DFT results

DFT-PBE predicts that SnGeSi4 in P3m1 (+0.75% uniaxial strain along [1-100]) has a ΔE vs. the undeformed cell of 0.503 meV atom⁻¹ and a uniaxial stress σ (positive in tension) of 0.922 GPa.
PET-OMat-S (machine-learned potential) gives Mn2SnS4 in Cmmm, orthorhombic (+1.2% biaxial strain parallel to (001)) a ΔE vs. the undeformed cell of 1.677 meV atom⁻¹ and a mean in-plane normal stress in the tension-positive convention of 1.070 GPa.